When a neutral interstitial hydrogen atom (H$_{\mathrm{i}}$) in Pt$_{7}$Ag (#225) (cell size N$_{atoms}$ = 32) is calculated with DFT (LDA), the DOS near E$_{F}$ (about ±0.4 eV) is 1.139 states/eV per atom.
We ran DFT-PBEsol on a neutral Ni vacancy in NbNiSn (F-43m) (24-atom cell) and found that its DOS near E$_{F}$ (about ±0.4 eV) is 0.805 states/eV per atom.
We ran DFT (r2SCAN) on neutral antisite phosphorus on the arsenic sublattice (P$_{\mathrm{As}}$) (next to 4 In) in In$_{7}$GaP$_{4}$As$_{4}$ (#25) (32-atom supercell, referenced to the pure elements) and found that its E$_{f}$ is 0.00 eV.
When tin at the arsenic position (Sn$_{\mathrm{As}}$) (site 4 of 4) in InGa$_{6}$As$_{7}$ (#44) (substituted fraction x = 1/14) is calculated with hybrid DFT (HSE06) (remark: doubtful: it includes the strain energy of another functional's geometry), the substitution energy is 1.98 eV.